MoH2Cp2 adsorbed on Mo(110) precovered with 6.8 O per nm², A = 1.75 nm² / rev-vdW-DF2 (remark: this method missed its lab check on clean surfaces; an adsorbate's ring lies on the surface, and has nearly left its metal; an adsorbed state may be short-lived; it may split as it lands) / adsorption energy penalty vs. the clean surface (positive = weaker binding) 0.67 eV
monoclinic HfO2 (P21/c), Lu incorporated on the Hf sublattice next to In incorporated on the Hf sublattice (LuHf–InHf), total magnetization (μB): 1 for q = -1, 0 for q = -2, metastable minimum for q = -2 / HISS (remark: one charge is never the lowest (negative U); the pair isn't bound at some charges; the host also self-traps holes; such barriers missed their lab check, and real ones can be far lower) / hole capture barrier from Marcus theory (initial charge state -2) 0.01 eV
SiO2 (amorphous, free surface OH: 1.4 nm⁻²), etch step (*O)3Si(OH) + H2O(g) + H2O(g) → (*O)2Si(OH)2 + *OH + H2O(g) (H2O breaking the Si-O back bond, with a second H2O as the proton's relay), initial coordination shell of the reacting Si: 4 O at 1.62, 1.64, 1.64 and 1.66 Å, scissile bond 1.66 Å, supercell area 1.45 nm² / transition-state theory on rev-vdW-DF2//r2SCAN+rVV10 (remark: r2SCAN+rVV10 missed its lab check on barriers; a higher saddle may lie on the way; one patch of a glass that a learned potential made; one site of one small amorphous model; the barrier may be largely the molecule's release from another site; the surface is metastable, as it has a lower form) / log₁₀ of the surface reaction rate constant k (s⁻¹) from the adsorbed state at 25 °C -12.0 / log₁₀ of the surface reaction rate constant k (s⁻¹) from the adsorbed state at 250 °C -1.2 / log₁₀ of the surface reaction rate constant k (s⁻¹) from the adsorbed state at 600 °C 4.6
Si dangling bond (backed by two O and one Si) with added F near the interface of SiO2 on Si(001) (model 2), 0.9 Å into the a-SiO2 from interface 1 / HSE06 hybrid DFT (remark: one site in one model; the defect moves or rebonds away from this site; the site was built around H, so may be tight; a lower structure may be missing; not checked against measurements) / energy of passivation with F2 molecules as the source or sink of atoms (EF midway between the Si VBM and CBM, negative if exothermic) -4.44 eV / HF passivation energy E_pass with 1/2 H2 evolved (EF = Ev + Eg/2 of Si, exothermic if negative) -1.54 eV
monoclinic ZrO2 (P21/c), Sc incorporated on the Zr sublattice next to Al incorporated on the Zr sublattice (ScZr–AlZr), charge -1, spin 1/2, about C1 symmetry, nucleus: Sc with 7 O at 2.06 to 2.37 Å, part of the defect, 2.37 Å from the atom with the most spin / PBEsol on HSE06 geometries (remark: this charge is never the stable one) / local spin population from Voronoi analysis -0.008 electrons
reaction Pt(acac)2(g) + 3 HCHO(g) → Pt(s) + 3 C2H4(g) + 7 CO(g) + 4 H2(g), acac: acetylacetonate / r2SCAN+rVV10//rev-vdW-DF2 (remark: this method missed its lab check, putting depositions too far uphill) / reaction energy (electronic) 7.77 eV / reaction Gibbs energy at 200 °C with all gaseous species at partial pressures of 1 bar -0.47 eV / reaction Gibbs energy at 300 °C with all gaseous species at partial pressures of 1 bar -1.92 eV / reaction Gibbs energy at 400 °C with all gaseous species at partial pressures of 1 bar -3.38 eV
bare TiN(100), Cl atom (bonded to Ti of the surface; one of 2 alike) of reacted WCl6 (split into Cl4W (on N and Ti) and 2 × Cl (on Ti)), coverage 0.86 per nm² / PBEsol ΔSCF on r2SCAN+rVV10 geometries (remark: not checked against measurements; other products may be lower) / BE(Cl 2p3/2) + Φ(adsorbate-free surface) − BE(Cl 2p3/2, Cl bonded to W in WCl6 gas) -4.96 eV
H_i in a supercell of m-HfO2(010) between Mo(110) electrode slabs, in m-HfO2, 7.6 Å from the electrode surface plane at interface 1, areal density 9.4×10¹³ cm⁻² / HSE06 hybrid DFT (remark: one site in one model; only one void was searched; not checked against measurements) / formation energy at the Fermi energy of the electrode, using the H2 molecule as the chemical potential reference 1.25 eV
cubic Sc2O3 (Ia-3), Ca migration by the vacancy mechanism, path: the lowest for long-range travel, on Sc's site, paired with a vacancy of Sc, charge -4 / DFT (PBEsol) (remark: the pair may not be bound; not checked against measurements) / activation energy for migration 2.37 eV
4H-SiC (P63mc), Ti on Si's site next to interstitial N, 4H polytype, charge 0, spin 1/2, on the quasi-cubic site of Si, about Cs symmetry, nucleus: C with 1 N at 1.34 Å, 2 Si at 1.85 Å and 1 Ti at 2.05 Å, 1.34 Å from the atom with the most spin / PBEsol on HSE06 geometries / isotropic ¹³C hyperfine coupling constant -7.95 MHz / axial component b of the carbon-13 hyperfine tensor (A∥ = a + 2b) 15.5 MHz / local spin population from Voronoi analysis 0.146 electrons
amorphous Al2O3 on amorphous In3GaZn2O8, O atom (bonded to 2 Al at 1.82 to 1.91 Å, 1 In at 2.16 Å and 1 Zn at 2.18 Å; 2.5 Å from the defect's centre; 0.6 Å into the amorphous Al2O3 from the interface) at an O vacancy (charge +2; 0.4 Å into the amorphous Al2O3 from the interface) in a stack / r2SCAN ΔSCF on HSE06 geometries (remark: atoms' shifts narrowly missed their lab check; one small model of the interface; includes a wider rearrangement of the stack) / O 1s XPS peak shift toward higher binding energy from the average position inside the amorphous Al2O3 before the defect is introduced 0.45 eV
bond scission in adsorbed H2O2 to give 2 OH* on W(110) / harmonic transition-state theory on RPBE//rev-vdW-DF2 (remark: no saddle, as the path falls straight to the products; a reactant or product has no intact minimum) / log₁₀(k_−1/s⁻¹), reverse step, per site with θ = 1 for each reacting adsorbate, T = 300 °C -25.5
rhombohedral AlF3, bismuth substituting for aluminum / G0W0@r2SCAN + r2SCAN relaxation energies (remark: spin-orbit coupling matters here, and is left out; a charge may not be stable; the host's gap may be too narrow; not converged with the cell's size; not checked against measurements) / charge-state transition level (-/0) referenced to the VBM 11.24 eV
gaseous Ga(C9H16NO2)3 (C9H16NO2 has SMILES CCOCCN=C(C)C=C(C)[O-]), from the crystalline phase in P21/c with Z_prim = 4 / rev-vdW-DF2 / μ 2.87 D / mean Ga-O bond length 1.995 Å / mean Ga-N bond length 2.079 Å
the reaction Ru(cymene)(tmm)* → Ru(CH2C(CH)CH2)(cymene)* + H* on Ru(0001) precovered with 1.9 tmm per nm², 1.59 nm² cell, cymene: p-cymene, tmm: trimethylenemethane / harmonic transition-state theory on r2SCAN+rVV10//rev-vdW-DF2 (remark: the same calculation in rev-vdW-DF2 missed its lab check on clean surfaces' barriers; the barrier may be too low, as DFT didn't follow the whole path; any barrier to entering the layer is left out; may be too fast, as any rise to the separated fragments isn't counted) / log10 of the reactive uptake coefficient at 300 °C, excluding site blocking by the layer 0.0
otherwise H-covered diamond(111), reaction H(g) + NH2* → NH* + H2(g) (abstraction by a radical) at a surface C atom, a neighbouring C bears H, 0.88 nm² cell / HSE06-D3(BJ)//r2SCAN+rVV10 with a ωB97M-V cluster correction (remark: not checked against measurements) / binding energy before reaction (negative if bound) 0.04 eV / reaction energy from separated reactants to separated products -0.12 eV / E_rxn with the gaseous product still adsorbed, relative to the separated reactants -0.19 eV / ΔE_des of the gaseous product 0.06 eV
a-InGaO (In:Ga = 2:1), Ga atom (with a share of the trapped electrons; neighbours O at 1.85, 1.88 and 1.90 Å; nearest metal In at 2.62 Å; 2.1 Å from the defect) at an O vacancy holding one H (charge -1; as H on metal; the missing O was bonded to 1 In and 2 Ga; nearest metals In at 1.5 Å, Ga at 2.1 Å, Ga at 2.1 Å, In at 3.2 Å and Ga at 3.4 Å) / r2SCAN meta-GGA (remark: a learned potential made the glass; the structure isn't a minimum in HSE06; it may ionize in a larger cell; metals trap two of the electrons, and in HSE06 such forms are almost never as stable as charge +1) / number of s electrons gained within the atom's sphere on introducing the defect 0.09
gaseous P(SMe)3, name: tris(methanethiolato)phosphine / B2GP-PLYP-D3(BJ)//ωB97X-D3(BJ) (remark: not checked against measurements) / vertical ionization potential 8.24 eV / adiabatic ionization energy 7.69 eV / AEA 0.12 eV / vertical photodetachment energy of the anion 1.56 eV
clean (101)-oriented anatase-type TiO2 surface, surface O atom (bonded to 2 Ti, and to Ti of the adsorbate; level with the adsorbate-free surface's top heavy atom; one of 2 alike) beside intact adsorbed TiCl4, adsorbed at an areal density of 0.86/nm² / PBEsol ΔSCF on r2SCAN+rVV10 geometries (remark: its lab check passed, but had no case like this) / O 1s binding energy (referenced to the vacuum level of the adsorbate-free surface, calibrated to one measured line) 535.83 eV / O 1s relative binding energy (substrate line set to zero) 0.16 eV
MgZnSe2 (P-4m2), interstitial P, an ordered alloy, with the pure elements as reservoirs / rev-vdW-DF2 with HSE06 band edges (remark: a lower state may be missing; not checked against measurements) / E_form (EF at midgap) 2.76 eV / preferred defect charge q with the electron chemical potential at mid-gap 1 e
a-GaZnO (Ga:Zn = 2:1), O atom (bonded to 2 Ga and 1 Zn; 3.63 Å from the defect) at interstitial H (charge -1; as H on metal; nearest metals Ga at 1.6 Å, Ga at 2.7 Å, Zn at 3.0 Å, Zn at 3.0 Å and Ga at 3.1 Å) / r2SCAN meta-GGA (remark: such values missed their lab check; a learned potential made the glass; usually not the lowest form at this charge) / ¹⁷O NMR quadrupolar coupling parameter C_Q 4.38 MHz / electric-field-gradient (EFG) asymmetry η 0.18
amorphous indium gallium zinc oxide with an atomic ratio of In:Ga:Zn = 2:3:1, In atom (neighbours O at 2.13, 2.14, 2.16, 2.19, 2.19 and 2.62 Å; nearest metal Ga at 3.04 Å; 1.94 Å from the defect) at an O vacancy (charge +2; the missing O was bonded to 1 In and 2 Ga; nearest metals In at 1.9 Å, Ga at 2.5 Å, Ga at 2.6 Å, Ga at 3.0 Å and Ga at 3.3 Å) / r2SCAN ΔSCF (remark: not checked against measurements; a learned potential made the glass; without the cell's charged background, about 0.2 eV higher per unit of positive charge) / In 3d core-level shift (CLS) from the mean In binding energy in the pristine film 0.50 eV
Ba,W co-doped antipolar orthorhombic Pbca HfO2 with 3.12% Ba and 3.12% W on the cation sites, relaxed lattice parameters and positions (zero stress), one Hf30BaWO64 SQS, no configurational averaging / r2SCAN+rVV10 / mean Bader charge on Ba atoms 1.53 e / mean Bader charge on Hf atoms 2.73 e / mean Bader charge on W atoms 3.14 e / mean Bader charge on O atoms -1.35 e
Ta at the coincidence interface of Rh(111) with Ti-terminated TiN(111), one solute atom per 1.00 nm², matched at 16:13 surface cells, rotated by 13.9°, TiN strained by -0.4% and -0.4% / DFT (PBEsol) (remark: not checked against measurements; an idealized interface, with no sites tried inside the TiN) / impurity segregation energy from substitutional solution in bulk rhodium, energetically most favourable site (negative if bound) 0.12 eV